Simulation summary

Within optB88-vdW//rev-vdW-DF2, the surface reaction CCCC(C)O* → CCCCC* + O* over η2-CuAl(001) (Al/Cu termination, b < c < a setting) (remark: not checked against measurements; the surface itself rearranges) is found to have a ΔEr (each adsorbed species calculated separately) of -0.97 eV.

Within harmonic transition-state theory on r2SCAN+rVV10//rev-vdW-DF2, the reaction Ru(CH2CHCHCH2)(PhEt)* → Ru(cyclo[C(CHCH3)CHCHCHCHCH])(CH2CHCHCH2)* + H* on Ru(0001) precovered with 5.0 O per nm² (1.59 nm² cell, PhEt: ethylbenzene) (remark: the same calculation in rev-vdW-DF2 missed its lab check on clean surfaces' barriers; a pose with a barely broken bond is lower; an adsorbed state may be short-lived; may be too fast, as any rise to the separated fragments isn't counted) is found to have a log10(kf/s⁻¹) at 200 °C of 9.2, a log10(kf/s⁻¹) at 300 °C of 10.0 and a log10(kf/s⁻¹) at 400 °C of 10.5.

aqueous-phase F⁻-induced B–O cleavage of the borosilicate glass model BF2–OSi(OH)3 (3 additional explicit water molecules, 1 M etchant, associative mechanism) was studied in PBE0-D3(BJ)/SMD//B3LYP-D4 (remark: this method missed its lab check; the vibrations don't confirm a saddle), where its Gibbs energy of the second transition state relative to the separated reactants (B-F forms, B-O breaks and H transfer, 25 °C) equals 19.0 kJ/mol.

a missing Si atom close to the SiO2/Si(111) heterointerface (depth 0.7 Å in Si (interface 2), 1 O + 3 Si coordination) was studied in TASK (remark: one site in one model; shallow levels aren't counted), where its preferred charge state for a Fermi level at the Si valence-band edge equals 0.00 e and its charge state of lowest formation energy at the Si conduction band minimum equals -1 e.

Within r2SCAN+rVV10, a single V adatom on Rh(111) (remark: this method missed its lab check on barriers; the slab's magnetism may be an artefact) is found to have a surface migration energy by the hopping mechanism, easiest direction of 0.364 eV.

Titanium substituting for silicon (Ti_Si) in sinoite (Si2N2O) (spin state with total moment 0 μB for defect charge 0 and 1 μB for defect charge -1) was studied in HISS (remark: this method missed its lab check), where its transition level ε(0/-) measured from the VBM equals 4.51 eV and its transition level ε(0/-) measured down from the CBM equals 2.92 eV.

Within PBE0-D3(BJ)/SMD//B3LYP-D4, breaking of the Si–O bond in the SiO2 model compound Si(OSiH3)3-OSiH3 by the HO2⁻ ion (its O–O bond remaining unbroken) under aqueous conditions (3 additional explicit water molecules, 1 M etchant, associative mechanism) (remark: this method missed its lab check; the change with temperature is unreliable) is found to have a log10 k (Eyring, per bond, k in s⁻¹, 80 °C, 1 M etchant) of 2.2.

Within LC-ωPBE-D3(BJ)/SMD//B3LYP-D4 with no outer waters, the aqueous equilibrium [TiO(OH)4]²⁻ + C6H6O3 ⇌ [TiO(C6H5O3)(OH)3]²⁻ + H2O (ligand, in any protonation state: maltolate) (remark: not checked against measurements, and ωB97M-V/SMD's mean absolute error on binding constants is 9.3 log units) is found to have a logarithmic equilibrium constant log K at 25 °C of 4.9.

Within TASK on r2SCAN+rVV10 geometries, γ-InSe (R3m) with N on 3.12% of the Se sites (5.3×10²⁰ cm⁻³) (bulk layered crystal, periodic array of neutral dopants, site beside 3 In (in its layer's upper half, along z), at the undoped r2SCAN+rVV10 lattice, site symmetry 3m, no spin-orbit coupling) (remark: not checked against measurements; another form is close in energy, and other methods may prefer it; its carriers are neither clearly free nor bound; the valence band edge is ill-defined) is found to have a calculated ⟨E⟩ − Ev of the minority-spin impurity band in the bandgap of 0.12 eV, a calculated bottom of the dopant-induced minority-spin band in the bandgap, referenced to the top of the valence band of 0.01 eV, a calculated energy above Ev of the top of the minority-spin impurity band in the band gap of 0.28 eV, a minority-spin in-gap impurity band filling of 3 %, a N character of the minority-spin in-gap impurity band of 37 % and a fraction of the minority-spin in-gap impurity band localized on the nearest neighbors of N of 10 %.

An O atom (bonded to 3 Ga; 2.90 Å from the defect) at an O vacancy (charge 0; the missing O was bonded to 2 In and 2 Ga; nearest metals Ga at 1.6 Å, In at 1.8 Å, In at 2.5 Å, Ga at 2.8 Å and Zn at 2.9 Å) in amorphous In-Ga-Zn oxide (In:Ga:Zn = 2:3:1) was studied in r²SCAN (remark: not checked against measurements; a learned potential made the glass; with the core hole its sign may differ), where its initial-state chemical shift of the O 1s binding energy from its mean in the defect-free film equals 0.39 eV and its initial-state contribution to the O 1s binding energy shift, referenced to the same atom with no defect present equals 0.23 eV.

Within HSE06 ΔSCF on r2SCAN+rVV10 geometries, a C atom (in a molecule with no bond to the surface; bonded to 3 H and C) of intact adsorbed SiMe3(OEt) on Si(100)-2×1 surface saturated with H–Si–Si–OH dimers, all oriented the same way within a row (adsorbate coverage of 0.85 per nm²) (remark: not checked against measurements; the surface is metastable, as it has a lower form) is found to have a core-level C 1s binding-energy shift (relative to C bonded to 3 H and C in gaseous SiMe3(OEt)) of -0.25 eV.

An ordered monolayer of the phosphonic acid C6H2F5O3P (R-PO(OH)2 → RPO3H* + H*, R = pentafluorophenyl, H* on a surface anion) on bare α-Al2O3(0001) (2.56 molecules per nm², 1 per cell) was studied in BEEF-vdW on rev-vdW-DF2 geometries (remark: not checked against measurements; protons moved, so the layer isn't quite the equation's product; includes a rearrangement of the surface), where its energy change per molecule on reaction of the gas with the uncoated surface (negative if energy is released) equals -4.34 eV.

A Co atom (in C11H10Co2O5; bonded to 5 C and Co, and to W of the surface) of the adsorbed product of the step CCTBA → CO* + C11H10Co2O5* (CCTBA dissociates at its Co-C bond) on bare W(110) (coverage 0.88 per nm²) was studied in PBEsol ΔSCF on r2SCAN+rVV10 geometries (remark: its lab check passed, but had no case like this; its calibration, in a metal, may not carry over; the product may have lower forms; less sure for a transition metal in a compound), where its Co 2p3/2 core-level binding energy relative to EF (calibrated against one experimental peak) equals 779.36 eV.

The carbon–vacancy complex (C_O–Vac_O) in α-quartz GeO2 [P3_121, #152] (ground-state configuration along the migration path) was studied in HSE06 (remark: a rival form or path lies close; the supercell may bias an open shell's anisotropy; not checked against measurements), where its minimum principal component of the elastic dipole tensor for q = 0 (positive = expansive) equals -5.3 eV, its middle principal value of the elastic dipole tensor Pij at q = 0 (positive = expands the crystal) equals -0.2 eV and its largest principal value of the elastic dipole tensor in charge state 0 (positive for lattice expansion) equals 4.0 eV.

a wurtzite-phase Al0.67Sc0.33N(0001) layer between two molybdenum (110) contacts held at the same potential (8 cation planes thick, ordered alloy with zigzag chains of the rarer cation, bcc Mo strained to fit the film, abrupt single-domain model, with 1/3 N removed for each outermost cation at its top interface, polarized toward the top interface) was studied in PBEsol on r2SCAN+rVV10 geometries (remark: not checked against measurements), where its internal electric field along the film normal (positive along the polarization) equals -0.3 MV/cm.

Within PBEsol, the zinc interstitial (Zn_i) in fluorite CaF2 (ground-state configuration along the migration path) (remark: a rival form or path lies close; not checked against measurements) is found to have a triply degenerate eigenvalue of the elastic dipole tensor (q = +2, EF = Ev, > 0 for dilatation of the crystal) of 9.0 eV.

A Zn atom (bonded to 4 O; 3.49 Å from the defect) at an O vacancy holding two H (charge 0; as two H on metals; the missing O was bonded to 1 Ga and 3 Zn; nearest metals Zn at 1.6 Å, Ga at 2.0 Å, Zn at 2.2 Å, Zn at 2.3 Å and Ga at 3.3 Å) in amorphous ternary oxide containing gallium and zinc in a mole ratio of 1 to 5 was studied in r²SCAN (remark: not checked against measurements; a learned potential made the glass; with the core hole its sign may differ), where its initial-state chemical shift of the Zn 1s binding energy from its mean in the defect-free film equals 0.05 eV and its initial-state contribution to the Zn 1s binding energy shift, referenced to the same atom with no defect present equals -0.12 eV.

Silver substituting for titanium (Ag_Ti) in rutile TiO2 [P4_2/mnm, #136] (net charge -3 e) was studied in r²SCAN (remark: such values missed their lab check), where its ΔEB(O 1s) relative to the perfect crystal (initial state, mean of 2 atoms 2.1 Å from the defect centre) equals 0.14 eV, its ΔEB(O 1s) relative to the perfect crystal (initial state, mean of 4 atoms 2.3 Å from the defect centre) equals -0.17 eV and its ΔEB(O 1s) relative to the perfect crystal (initial state, mean of 4 atoms 3.5 Å from the defect centre) equals 0.07 eV.

the gas-phase formation of RuH2F3 and BH2F from RuHF4 and BH3 via ligand exchange was studied in transition-state theory with Eckart tunneling on r2SCAN-D4//ωB97X-D3(BJ) (ωB97X-V for some structures) (remark: not checked against measurements; in ωB97M-V at 300 °C it's limited by collisions, so only an upper bound; a lower saddle may exist; needs a change of spin, so may be far slower; overstated, as the saddle lies below the reactants; a path in another spin may be far faster), where its log10 of the high-pressure-limit rate constant (cm³ molecule⁻¹ s⁻¹) at 100 °C on the quartet surface equals -9.4, its log10 of the high-pressure-limit rate constant (cm³ molecule⁻¹ s⁻¹) at 200 °C on the quartet surface equals -9.8, its log10 of the high-pressure-limit rate constant (cm³ molecule⁻¹ s⁻¹) at 300 °C on the quartet surface equals -10.1 and its log10 of the high-pressure-limit rate constant (cm³ molecule⁻¹ s⁻¹) at 400 °C on the quartet surface equals -10.4.

Within r2SCAN molecular dynamics, the recoil ejection of Hf from the surface of reconstructed, initially unterminated m-HfO2(001) with 2 F substituting for each O (0.9 per nm²) (one trajectory following a 18.36 eV push of Hf directly away from the surface along its normal, 5 Hf-O and 1 Hf-F bonds holding it, 1.20 Å beneath the uppermost atom, 1.06 nm² cell at 0 K) is found to have a ΔE_pot at 115.26 fs of 11.70 eV, a ΔE_pot at 145.26 fs of 12.49 eV, a ΔE_pot at 180.13 fs of 12.77 eV and a ΔE_pot at 219.9 fs of 13.60 eV.

Within ωB97M-V//ωB97X-D3(BJ), the gas-phase dissociation BCl2(hmds)⁺ → BCl(hmds)⁺ + Cl (hmds: bis(trimethylsilyl)amido) (remark: not checked against measurements) is found to have an energy of dissociation at 0 K of 1.73 eV.

InP (F-43m) with Al on 6.25% of the In sites (1.2×10²¹ cm⁻³) (periodic array of neutral dopants, at the undoped r2SCAN+rVV10 lattice, no spin-orbit coupling) was studied in r²SCAN (remark: not checked against measurements), where its electron–dopant scattering potential (rms matrix element × cell volume) for states 1.07 Å⁻¹ apart and 0.81 eV from the band edge equals 14 eV Å³.

Within PBEsol, layered hexagonal (held flat) AlN with Ca on 16.7% of the cation sites and Sn on 16.7% of the cation sites (stress-free, one quasi-random Al32Ca8Sn8N48 cell) (remark: not checked against measurements) is found to have an energy relative to the wurtzite phase of 207.7 meV per formula unit.

Within HSE06, Hg on Si's site in 4H-SiC [P63mc] (4H polytype, charge +1, spin 3/2, on the hexagonal site of Si, about C3v symmetry) (remark: such values missed their lab check; not corrected for spin contamination; values under 150 MHz may be the supercell's) is found to have an axial ZFS DSS from the spin-spin interaction alone of 82 MHz and a magnitude of the spin-spin contribution to the fine-structure parameter E of 0.00 MHz.

Within HISS, O interstitial near the o-Hf0.5Zr0.5O2(100)/a-SiO2 interface (5.6 Å into the orthorhombic Hf0.5Zr0.5O2 from interface 2, bonded to 2 Hf + 1 O at charge 0, bonded to 2 Hf + 1 Zr at charge -2) (remark: one site in one model; the same calculation in HSE06 missed its lab check) is found to have a Fermi energy, from the orthorhombic Hf0.5Zr0.5O2 VBM, at which charge states 0 and -2 are equally stable of 2.91 eV.

Within DD-PBE0, N_O in amorphous In-Zn oxide (In:Zn = 1:2) (O site, defect-free cell: d(O–Zn) = 2.00, 2.09 Å, d(O–In) = 2.08, 2.09 Å) (remark: a learned potential made the glass; not checked against measurements, and a related check on crystals missed; one site in one model; may include the glass's own relaxation; a lower form of another sort isn't counted) is found to have a transition level ε(+/-) measured down from the CBM of 0.44 eV.

Within DD-PBE0 on HSE06 geometries, Hf on La's site next to interstitial O in hexagonal La2O3 [P-3m1] (charge 0, spin 1/2, about Cs symmetry, nucleus: La with 7 O at 2.37 to 2.72 Å, 2.42 Å from the atom with the most spin) (remark: this charge is never the stable one) is found to have a net spin within the atom's Voronoi cell of 0.015 electrons.

Within r2SCAN+rVV10, polar o-HfO2 co-doped on the cation sublattice with Al (6.25%) and Ta (6.25%) (Hf28Al2Ta2O64 SQS (one configuration), (001) film strained biaxially by 0%, collective polarization reversal with role reversal of polar and spacer layers) (remark: this method missed its lab check; real films switch at far lower fields) is found to have an Ec,int from the path's maximum slope, forward direction of 20.7 MV/cm and an Ec (intrinsic, max. path slope, backward) of 18.7 MV/cm.

(Al, N)-codoped rock-salt MgO (1 Al replacing Mg, 1 N replacing O, 16 formula units) (lowest-energy configuration found, zero stress, space group I4mm, pseudocubic axes with a ≤ b ≤ c) was studied in r2SCAN+rVV10 (remark: this method missed its lab check), where its soft-mode frequency along the a axis equals 226 cm^-1, its soft-mode frequency along the b axis equals 288 cm^-1, its soft-mode wavenumber along c equals 288 cm^-1, its soft-mode fraction of the ionic dielectric constant along a equals 0.19, its fractional soft-mode contribution to ε_ion along b equals 0.11 and its soft-mode fraction of the ionic dielectric constant along c equals 0.11.

An O atom (bonded to 3 Ga at 1.83 to 2.03 Å) in amorphous Ga-Zn oxide (Ga:Zn = 2:1) (defect-free, quenched sample 7) was studied in r²SCAN (remark: such values missed their lab check; a learned potential made the glass), where its electric quadrupole coupling constant C_Q of the O-17 nucleus equals 5.88 MHz and its quadrupole asymmetry parameter η equals 0.62.

Gold substituting for carbon (Au_C) in Mo2C [Pbcn, #60] was studied in PBEsol on r2SCAN geometries (remark: not checked against measurements), where its Au impurity formation energy, referenced to bulk Au and diamond equals 6.91 eV.

Iron substituting for silicon (Fe_Si) in zincblende Si0.5Ge0.5 (an ordered alloy, charge -2, spin 2, about Td symmetry, nucleus: Fe with 4 Ge at 2.43 Å, part of the defect and with the most spin) was studied in HSE06, where its net spin within the atom's Voronoi cell equals 3.888 electrons, its spin-up minus spin-down s occupation in the atom's PAW sphere equals 0.030 electrons, its p-orbital spin population in the atom's PAW sphere equals 0.122 electrons and its d-orbital spin population in the atom's PAW sphere equals 3.433 electrons.